{"formula": "monoclinic HfO2", "sg": "P21/c", "case": "Nb on Hf's site next to a vacancy of O, on the O site with 4 Hf neighbours at a mean 2.20 Å, net spin 2 μB at charge -1 and 1 μB at charge -2", "xc": "DD-r2SCAN", "mass-weighted structural difference ΔQ = (Σ m_i ΔR_i²)^½ between charge states -1 and -2 [amu^½ Å]": 2.43, "ΔR_max between charge states -1 and -2 [Å]": 0.16}